Computed values

RuMoN2 (R-3m) / r2SCAN / atomic volume 9.9 A^3/atom